Calculated properties

Nb2 Ta3 Ti2 [C2/m, #12] was studied in r2SCAN, where its zz component of the Ti electric-field-gradient tensor in its principal axis system equals 1.08 ×10²¹ V/m², its Ti quadrupolar asymmetry parameter ηQ equals 0.39, its absolute value of eQV_zz/h at the titanium nucleus equals 6.45 MHz, its highest pure quadrupole resonance frequency of titanium equals 1.36 MHz, its zz component of the Nb electric-field-gradient tensor in its principal axis system equals -1.71 ×10²¹ V/m² and its Nb quadrupolar asymmetry parameter ηQ equals 0.62.